Computed values

## RbCuC2 (space group P4/mmm), (110) surface, 6.3 Å film
HSE results
electron affinity: 1.9 eV